Task: estimate the r2SCAN on HSE06 geometries result for N on O's site next to a vacancy of In in InGaZnO4 [P2/m] (Ga and Zn ordered in rows, charge +1, spin 1/2, on the In site with 6 O at a mean 2.19 Å and the O site with 1 Ga and 3 In at a mean 2.15 Å, about C1 symmetry, nucleus: O with 1 N at 1.38 Å, 1 Ga at 2.11 Å and 2 In at 2.42 to 2.44 Å, 1.38 Å from the atom with the most spin).
Answer: ¹⁷O quadrupole coupling constant -10.6 MHz and atomic spin population (Voronoi partitioning) 0.106 electrons

Q: What does r2SCAN meta-GGA give for In on Al's site near the interface of amorphous Al2O3 on amorphous InGa3Zn2O8 (4.8 Å into the amorphous Al2O3 from interface 2, at a site bonded to 5 O, Fermi level at the VBM of amorphous InGa3Zn2O8, against tetragonal In and fcc Al) (remark: one site in one model; not checked against measurements)?
A: The defect formation energy in charge state 0 is 3.58 eV.

Q: What does r2SCAN molecular dynamics give for one impact of a neutral 25 eV Ne atom on Cl-terminated Si0.5Ge0.5(100)-(2×1) (one Cl per dimer atom) (incident along the normal, aimed at a point 0.1 Å from the highest Si atom, on a line that passes 0.64 Å from Cl 1.9 Å above the top and 0.10 Å from Si at the top, slab at 0 K) (remark: not checked against measurements; one trajectory, not a mean)?
A: The final translational energy E_f of scattered Ne is 3.23 eV, the Ne energy retention on reflection is 12.9 %, the θ_f (scattered Ne, from normal) is 53 ° and the scattering angle θ of reflected neon (from the direction of incidence) is 127 °.

Q: What does PBEsol on HSE06 geometries give for the Ge–Ga complex (Ge_Al–Ga_Al) in corundum (Al2O3) (charge 0, spin 1/2, about C3 symmetry, nucleus: Ge with 6 O at 1.97 to 2.12 Å, part of the defect and with the most spin) (remark: this charge is never the stable one)?
A: The germanium-73 quadrupole coupling constant (QCC) is -11.9 MHz and the atomic spin population (Voronoi partitioning) is 0.363 electrons.